Calculated properties

DFT-r2SCAN run on IrMnTiGe (F-43m) finished: electron density-of-states effective mass = 1.2 mₑ, electron effective density of states (Nc) at room temperature = 3.5e+19 per cm³, ΔE to next CB = 0.29 eV, effective mass of a hole (m*h) = 0.43 mₑ, mh* (DOS) = 0.84 mₑ, effective density of states in the valence band at room temperature = 1.9e+19 per cm³
r2SCAN+U run on Mn7Si3O14 (P21) finished: electron density-of-states effective mass = 14 mₑ, electron effective density of states (Nc) at room temperature = 1.3e+21 per cm³, energy difference from the first conduction band to the next with the same spin = 0.00 eV, effective mass of a hole (m*h) = 46 mₑ, mh* (DOS) = 12 mₑ, effective density of states in the valence band at room temperature = 1.1e+21 per cm³
r2SCAN+rVV10 run on TlRbGeOSeS (C2/m) finished: electron density-of-states effective mass = 1.8 mₑ, electron effective density of states (Nc) at room temperature = 6.1e+19 per cm³, ΔE to next CB = 0.60 eV, effective mass of a hole (m*h) = 0.63 mₑ, mh* (DOS) = 4.4 mₑ, effective density of states in the valence band at room temperature = 2.3e+20 per cm³
r2SCAN+rVV10 run on MgBaBr4 (I41/a) finished: electron density-of-states effective mass = 0.34 mₑ, electron effective density of states (Nc) at room temperature = 4.9e+18 per cm³, ΔE to next CB = 0.64 eV, effective mass of a hole (m*h) = 3.2 mₑ, mh* (DOS) = 6.5 mₑ, effective density of states in the valence band at room temperature = 4.2e+20 per cm³
r2SCAN+U run on dilithium manganese silicate (Pc) finished: electron density-of-states effective mass = 0.51 mₑ, electron effective density of states (Nc) at room temperature = 9.2e+18 per cm³, energy difference from the first conduction band to the next with the same spin = 1.42 eV, effective mass of a hole (m*h) = 15 mₑ, mh* (DOS) = 13 mₑ, effective density of states in the valence band at room temperature = 1.2e+21 per cm³
r2SCAN+rVV10 run on Li2AgIBr2 (Cmc21) finished: electron density-of-states effective mass = 0.37 mₑ, electron effective density of states (Nc) at room temperature = 5.6e+18 per cm³, ΔE to next CB = 0.96 eV, effective mass of a hole (m*h) = 3.8 mₑ, mh* (DOS) = 14 mₑ, effective density of states in the valence band at room temperature = 1.4e+21 per cm³
DFT-r2SCAN run on RbNp2F11 (Ibam) finished: electron density-of-states effective mass = 29 mₑ, electron effective density of states (Nc) at room temperature = 3.8e+21 per cm³, energy difference from the first conduction band to the next with the same spin = 0.00 eV, effective mass of a hole (m*h) = 19 mₑ, mh* (DOS) = 15 mₑ, effective density of states in the valence band at room temperature = 1.5e+21 per cm³
r2SCAN+U run on TiFeF6 (P-1) finished: electron density-of-states effective mass = 22 mₑ, electron effective density of states (Nc) at room temperature = 2.6e+21 per cm³, energy difference from the first conduction band to the next with the same spin = 0.00 eV, effective mass of a hole (m*h) = 25 mₑ, mh* (DOS) = 21 mₑ, effective density of states in the valence band at room temperature = 2.4e+21 per cm³
r2SCAN+U run on Ba3Mn2O8 (R-3m) finished: electron density-of-states effective mass = 7.9 mₑ, electron effective density of states (Nc) at room temperature = 5.6e+20 per cm³, energy difference from the first conduction band to the next with the same spin = 0.26 eV, effective mass of a hole (m*h) = 8.1 mₑ, mh* (DOS) = 11 mₑ, effective density of states in the valence band at room temperature = 8.7e+20 per cm³
DFT-r2SCAN run on ScBaNaF6 (P-31c) finished: electron density-of-states effective mass = 3.2 mₑ, electron effective density of states (Nc) at room temperature = 1.4e+20 per cm³, ΔE to next CB = 0.05 eV, effective mass of a hole (m*h) = 14 mₑ, mh* (DOS) = 25 mₑ, effective density of states in the valence band at room temperature = 3.1e+21 per cm³
r2SCAN+rVV10 run on Al2Cu2Te3Se (C2) finished: electron density-of-states effective mass = 0.19 mₑ, electron effective density of states (Nc) at room temperature = 2.1e+18 per cm³, ΔE to next CB = 0.52 eV, effective mass of a hole (m*h) = 0.54 mₑ, mh* (DOS) = 0.69 mₑ, effective density of states in the valence band at room temperature = 1.4e+19 per cm³
DFT-r2SCAN run on Mg2NbBO6 (Pnma) finished: electron density-of-states effective mass = 6.2 mₑ, electron effective density of states (Nc) at room temperature = 3.9e+20 per cm³, ΔE to next CB = 0.00 eV, effective mass of a hole (m*h) = 4.2 mₑ, mh* (DOS) = 6.4 mₑ, effective density of states in the valence band at room temperature = 4.1e+20 per cm³